First-principles data

compound  symmetry  method  remark  ΔH_f [eV atom⁻¹]  expt.
Ag3In4  C2/m  DFT (r2SCAN)  -  0.0  -
CsY2TlTe4  P-6m2  SG4  -  -1.2  -
SrPbZr3O8  Cm  r2SCAN+rVV10  -  -3.3  -
TaNiGe  P-62m  DFT (r2SCAN)  -  -0.4  -
Cs2ThCl6  Fm-3m  DFT (r2SCAN)  -  -2.5  Cs2ThCl6 (P-3m1): formation enthalpy -508.7 kcal/mol (298 K, solution calorimetry)
MnIr4Ge6  I-42m  hybrid DFT (HSE06)  not the ground state  -0.4  -
LuHBrI  P-3m1  rev-vdW-DF2  -  -1.5  -
Hf4SnS5Se5  P3m1  r2SCAN+rVV10+SOC  doubtful: it includes the strain energy of another functional's geometry  -1.5  -
Sr2Zn3Ga4Si  P-4m2  TM  doubtful: it includes the strain energy of another functional's geometry  -0.3  -
Ni5Al6  Immm  DFT-PBEsol  -  -0.6  -
PbSi2C2  R3m  rev-vdW-DF2  -  0.5  -
SrZrO3  Cmcm  DFT-PBEsol  -  -3.4  SrZrO3 (Pnma): formation enthalpy -422.6 kcal/mol (298 K)